{"formula": "Ta2SiGe", "sg": "P2/m", "xc": "PET-OMAD-S (machine-learned potential)", "lowest optical phonon at the zone centre (negative if imaginary) [cm⁻¹]": -82.83}
{"formula": "gold tin bismuth antimonide (Au₃Sn₆BiSb₂)", "sg": "C2/m", "case": "+0.75% uniaxial deformation along [001]", "xc": "PET-OMat-S (machine-learned potential)", "lowest optical phonon at the zone centre (negative if imaginary) [cm⁻¹]": 45.75}
{"formula": "H₄GeNCl₃", "sg": "R3", "case": "at a pressure of 2 GPa", "xc": "vdW-DF2", "lowest optical phonon at the zone centre (negative if imaginary) [cm⁻¹]": 60.61}
{"formula": "Hf₄AlN₂Te", "sg": "P6̄m2", "xc": "MACE-MPA-0 (machine-learned potential)", "lowest optical phonon at the zone centre (negative if imaginary) [cm⁻¹]": 52.38}
{"formula": "barium nickel zinc arsenide (Ba₂NiZnAs₂)", "sg": "P6̄m2", "xc": "GGA-PBEsol", "lowest optical phonon at the zone centre (negative if imaginary) [cm⁻¹]": 48.90}
{"formula": "hafnium ruthenium arsenide (HfRu₂As₂)", "sg": "I4/mmm", "case": "same cell size and shape as HfRu₂P₂", "xc": "GGA-PBEsol", "lowest optical phonon at the zone centre (negative if imaginary) [cm⁻¹]": 94.89}
{"formula": "3R-LaCuO₂", "case": "+2% uniaxial deformation along [112̄0]", "xc": "r²SCAN", "lowest optical phonon at the zone centre (negative if imaginary) [cm⁻¹]": 112.7}
{"formula": "Zn₂GeSiP₄", "sg": "I4̄", "xc": "GGA-PBEsol", "lowest optical phonon at the zone centre (negative if imaginary) [cm⁻¹]": 96.83}
{"formula": "Ca6SnO8", "sg": "Fm-3m", "xc": "GGA-PBEsol", "lowest optical phonon at the zone centre (negative if imaginary) [cm⁻¹]": 125.2, "mean electronic relative permittivity": 3.629, "mean lattice thermal conductivity at 300 K [W/(m K)]": 8.029, "mean lattice thermal conductivity at 300 K with a single isotope of each element [W/(m K)]": 8.124, "long-wavelength refractive index (mean over directions)": 1.905, "birefringence (extraordinary less ordinary index)": 0.000}
{"formula": "NbFe2In", "sg": "Fm-3m", "case": "+2% biaxial strain in the (110) plane, other dimensions held", "xc": "r²SCAN", "lowest optical phonon at the zone centre (negative if imaginary) [cm⁻¹]": 174.8}
{"formula": "AgLi₂PS₄", "sg": "I4̄2m", "case": "strained +6.75% in shear between [100] and [001]", "xc": "HSE", "lowest optical phonon at the zone centre (negative if imaginary) [cm⁻¹]": 54.49}
{"formula": "Ga5P3As2", "sg": "Cm", "xc": "GGA-PBEsol", "lowest optical phonon at the zone centre (negative if imaginary) [cm⁻¹]": 70.28}